Crystal; Symmetry; Functional; Result
zinc carbodiimide; I-42d, No. 122; r2SCAN meta-GGA; "shortest C–N bond length 1.22 Å; shortest Zn–N bond length 1.98 Å"
VRhTe₄; Cm, No. 8; r2SCAN+rVV10; "shortest V–Te bond length 2.56 Å; shortest Rh–Te bond length 2.65 Å"
YDy₂K₃Te₆; C2/m, No. 12; r2SCAN+rVV10; "shortest Dy–Te bond length 3.09 Å; shortest Y–Te bond length 3.09 Å; shortest K–Te bond length 3.47 Å"
ordered In₀.₂₅Ga₀.₇₅N; Cm, No. 8; r2SCAN meta-GGA; "shortest Ga–N bond length 1.92 Å; shortest In–N bond length 2.09 Å"
MoTi₅N₆; C2/m, No. 12; r2SCAN meta-GGA; "shortest Ti–N bond length 2.07 Å; shortest Mo–N bond length 2.17 Å"
FeMoP; Pnma, No. 62; r2SCAN meta-GGA; "shortest Fe–P bond length 2.20 Å; shortest Mo–P bond length 2.43 Å"
Sc₄SbS₃; P6₃/mmc, No. 194; r2SCAN meta-GGA; "shortest Sc–S bond length 2.61 Å; shortest Sc–Sb bond length 2.89 Å"
Ga₂EuI₆; R3, No. 146; r2SCAN+rVV10; "d_NN(Ga–Ga) 2.39 Å; shortest Ga–I bond length 2.61 Å; shortest Eu–I bond length 3.27 Å"
WO₅P; Pna2₁, No. 33; r2SCAN+U; "shortest P–O bond length 1.52 Å; shortest W–O bond length 1.79 Å"
hafnium trisulphide; P2₁/m, No. 11; r2SCAN+rVV10; "d_NN(S–S) 2.08 Å; shortest Hf–S bond length 2.58 Å"
Mn3Sn2; Pnma; r2SCAN meta-GGA; "shortest Mn–Sn bond length 2.67 Å; d_NN(Mn–Mn) 2.72 Å"
PdNa₂F₆; P321, No. 150; r2SCAN meta-GGA; "shortest Pd–F bond length 1.91 Å; shortest Na–F bond length 2.21 Å"
lanthanum pyrosilicate; P1, No. 1; r2SCAN meta-GGA; "shortest Si–O bond length 1.59 Å; shortest La–O bond length 2.36 Å"
face-centered cubic gold; -; r2SCAN meta-GGA; d_NN(Au–Au) 2.92 Å
C8H6Cl2O4; Pnma; r2SCAN+rVV10; "shortest C–H bond length 1.09 Å; shortest C–O bond length 1.21 Å; d_NN(C–C) 1.36 Å; shortest C–Cl bond length 1.71 Å"
CoMn4O8; C2/m; r2SCAN meta-GGA; "shortest Mn–O bond length 1.90 Å; shortest Co–O bond length 1.91 Å"
Sr₇HfB₆O₁₈; R-3, No. 148; r2SCAN meta-GGA; "shortest B–O bond length 1.36 Å; shortest Hf–O bond length 2.07 Å; shortest Sr–O bond length 2.48 Å"
CuCa₂Si; R3m, No. 160; r2SCAN+rVV10; "shortest Cu–Si bond length 2.36 Å; shortest Ca–Cu bond length 3.05 Å; shortest Ca–Si bond length 3.05 Å"
Nb₅TiC₅; C2/m, No. 12; r2SCAN meta-GGA; "shortest Nb–C bond length 2.14 Å; shortest Ti–C bond length 2.18 Å"
Gd2Ge2O7; C2/m; r2SCAN meta-GGA; "shortest Ge–O bond length 1.74 Å; shortest Gd–O bond length 2.28 Å"
Al₂La₂I; P6₃/mmc, No. 194; r2SCAN+rVV10; "d_NN(Al–Al) 2.54 Å; shortest La–Al bond length 3.22 Å; shortest La–I bond length 3.43 Å"
Ga₅Au₃Sr₂; Ibam, No. 72; r2SCAN meta-GGA; "shortest Au–Ga bond length 2.57 Å; d_NN(Ga–Ga) 2.62 Å; shortest Sr–Ga bond length 3.35 Å"
InTi₂N; P6₃/mmc, No. 194; r2SCAN meta-GGA; "shortest Ti–N bond length 2.09 Å; shortest Ti–In bond length 2.97 Å"
Au₂Se₃O₁₀; Cmc2₁, No. 36; r2SCAN+rVV10; "shortest Se–O bond length 1.61 Å; shortest Au–O bond length 1.98 Å"
CoTeCl; C2/m, No. 12; r2SCAN+rVV10; "shortest Co–Cl bond length 2.35 Å; shortest Co–Te bond length 2.49 Å"
C14H14Cl2N4Pb; P2/c; r2SCAN+rVV10; "shortest C–H bond length 1.08 Å; shortest C–N bond length 1.30 Å; d_NN(C–C) 1.38 Å; shortest H–Cl bond length 2.56 Å; shortest Pb–N bond length 2.66 Å"
C₄H₁₀N₄Na₂O₇; P-1, No. 2; r2SCAN+rVV10; "shortest O–H bond length 0.98 Å; shortest C–H bond length 1.09 Å; shortest C–O bond length 1.21 Å; shortest O–N bond length 1.27 Å; shortest C–N bond length 1.47 Å; shortest Na–O bond length 2.33 Å"
Ta₂CSeS; P3m1, No. 156; r2SCAN+rVV10; "shortest Ta–C bond length 2.22 Å; shortest Ta–S bond length 2.49 Å; shortest Ta–Se bond length 2.61 Å"
MnTaV2O8; Cmmm; r2SCAN meta-GGA; "shortest V–O bond length 1.89 Å; shortest Mn–O bond length 1.95 Å; shortest Ta–O bond length 1.95 Å"
La2Zr2O7; Cmc21; r2SCAN meta-GGA; "shortest Zr–O bond length 2.02 Å; shortest La–O bond length 2.36 Å"
PdSrP; P6₃/mmc, No. 194; r2SCAN meta-GGA; "shortest Pd–P bond length 2.39 Å; shortest Sr–Pd bond length 3.27 Å"
Rh₆MgAs₄; P-6m2, No. 187; r2SCAN meta-GGA; "shortest Rh–As bond length 2.40 Å; shortest Mg–As bond length 2.97 Å"